DFT results

With GW (G₀W₀@r²SCAN), we obtain for B2MnO6Ti (R-3) a computed lowest direct bandgap of 3.50 eV, a computed band gap in the presence of spin-orbit coupling of 3.51 eV, a quasiparticle weight at the valence band maximum of 0.69 and a spectral weight of the quasiparticle peak at the CBM of 0.67.